Computed values

Cu₂AgAsTe₄ (I4̄2m, #121), -0.8% biaxial strain in the (001) plane by PBEsol → DOS within ~0.2 eV of EF 0.316 states/eV per atom, strain energy 0.612 meV atom⁻¹, mean in-plane stress σ∥ (positive = tensile) -0.457 GPa
SrZn2GeP (I4mm) by optB88-vdW → DOS within ~0.2 eV of EF 0.214 states/eV per atom
Zn₃Rh₂Y (P6/mmm, #191) by HSE06 → DOS within ~0.2 eV of EF 0.438 states/eV per atom
CuAu-type IrNb, -1.5% uniaxial strain along [100], other dimensions held by HSE06 → DOS within ~0.2 eV of EF 0.657 states/eV per atom, average band velocity magnitude at EF 7.480 10⁵ m/s
Ga₂Cu₃Ag (P3m1, #156), on the lattice of AgCu3Al2 by r²SCAN-L → DOS within ~0.2 eV of EF 0.297 states/eV per atom
NiAs-type scandium monotelluride, -1.5% uniaxial strain along [11-20] by r²SCAN+SOC → DOS within ~0.2 eV of EF 0.765 states/eV per atom, average band velocity magnitude at EF 3.082 10⁵ m/s, strain energy 1.023 meV atom⁻¹, uniaxial stress σ (positive in tension) -1.028 GPa
AgSb₃ (R3̄m, #166) by PBEsol → DOS within ~0.2 eV of EF 0.491 states/eV per atom, average band velocity magnitude at EF 10.31 10⁵ m/s
GaTiSi (Cmcm, #63), +1.6% uniaxial strain along [010], other dimensions held by HSE06 → DOS within ~0.2 eV of EF 0.363 states/eV per atom, strain energy 2.359 meV atom⁻¹, uniaxial stress σ (positive in tension) 3.058 GPa
Ti₂MgC (R3m, #160) by r²SCAN-L → DOS within ~0.2 eV of EF 0.696 states/eV per atom, average band velocity magnitude at EF 2.820 10⁵ m/s
YNa₂Ba (P4/mmm, #123), on the lattice of BaCa2Y by HSE06 → DOS within ~0.2 eV of EF 1.362 states/eV per atom, average band velocity magnitude at EF 2.196 10⁵ m/s
WRe2S5Te (Cm) by r²SCAN+D3(BJ) → DOS within ~0.2 eV of EF 0.230 states/eV per atom
Sn₅Si₂C (P3m1, #156) by PBEsol → DOS within ~0.2 eV of EF 0.270 states/eV per atom, VRH shear modulus G 26.05 GPa, Young's modulus E in the Hill approximation 67.74 GPa, elastic stiffness c11 85.84 GPa, elastic stiffness c12 42.04 GPa, elastic stiffness c13 32.25 GPa
MgVRh2 (P4/mmm) by PBEsol → DOS within ~0.2 eV of EF 0.992 states/eV per atom, average band velocity magnitude at EF 3.303 10⁵ m/s, polarization-averaged intraband plasma energy 5.167 eV, basal-plane Drude plasma energy ħω_p 4.614 eV, Drude plasma frequency for light polarized along c 6.126 eV, product of resistivity and electron mean free path, averaged over directions 7.399 10⁻¹⁶ Ω m²
W₃Si₄ (I4/mmm, #139), +1.12% shear strain between [110] and [001] by PBEsol → DOS within ~0.2 eV of EF 0.166 states/eV per atom, strain energy 1.191 meV atom⁻¹, σ_shear 2.496 GPa
MgSi2 (R-3m), on the lattice of MgGe2 by r2SCAN → DOS within ~0.2 eV of EF 0.267 states/eV per atom, average band velocity magnitude at EF 6.896 10⁵ m/s, polarization-averaged intraband plasma energy 4.301 eV, basal-plane Drude plasma energy ħω_p 3.674 eV, Drude plasma frequency for light polarized along c 5.338 eV, product of resistivity and electron mean free path, averaged over directions 20.43 10⁻¹⁶ Ω m²
ZrCuGa2 (P4/mmm), at 1.5 GPa by HSE06 → DOS within ~0.2 eV of EF 0.254 states/eV per atom, average band velocity magnitude at EF 8.022 10⁵ m/s
Bi₂SnZn (R3m, #160) by PBEsol → DOS within ~0.2 eV of EF 0.159 states/eV per atom, average band velocity magnitude at EF 6.164 10⁵ m/s
ReTe₂ (rhenium ditelluride) (P6₃/mmc, #194) by optB88-vdW → DOS within ~0.2 eV of EF 0.737 states/eV per atom, VRH shear modulus G 12.89 GPa, Young's modulus E in the Hill approximation 34.96 GPa, elastic stiffness c11 96.70 GPa, elastic stiffness c12 78.93 GPa, elastic stiffness c13 11.19 GPa
SiP (silicon monophosphide) (I4mm, #107), on the lattice of GeP by r2SCAN → DOS within ~0.2 eV of EF 0.200 states/eV per atom, average band velocity magnitude at EF 14.68 10⁵ m/s, polarization-averaged intraband plasma energy 7.881 eV, basal-plane Drude plasma energy ħω_p 9.412 eV, Drude plasma frequency for light polarized along c 3.026 eV, product of resistivity and electron mean free path, averaged over directions 11.57 10⁻¹⁶ Ω m²
MoRuP (P-62m) by HSE06 (remark: doubtful: the average over energy may be far from the value at the Fermi level itself, and can even change the other way) → DOS within ~0.2 eV of EF 0.728 states/eV per atom
YNiLiSi2 (I-4m2) by PBEsol → DOS within ~0.2 eV of EF 0.412 states/eV per atom, VRH shear modulus G 66.93 GPa, Young's modulus E in the Hill approximation 166.4 GPa, elastic stiffness c11 193.4 GPa, elastic stiffness c12 54.31 GPa, elastic stiffness c13 79.64 GPa
D019 GaFe₃, -1.6% biaxial strain in the (10-10) plane by optB86b-vdW → DOS within ~0.2 eV of EF 0.806 states/eV per atom, DOS spin polarization near EF 21.70 %, largest single-site spin moment (m_max) 2.062 μ_B [experimental value: unstrained GaFe3 (Fm-3m): ordered moment 1.5 μB (for Fe, 298 K, site A)]
CuRhZr₄ (Cmmm, #65), on the lattice of Ti4RhCu by HSE06 → DOS within ~0.2 eV of EF 0.311 states/eV per atom
FeVNb (Imma, #74) by PBEsol → DOS within ~0.2 eV of EF 1.299 states/eV per atom, VRH shear modulus G 71.79 GPa, Young's modulus E in the Hill approximation 195.3 GPa, Hill-averaged Poisson ratio 0.360, speed of sound (longitudinal, polycrystalline) 6.336 km/s, polycrystalline shear wave velocity 2.959 km/s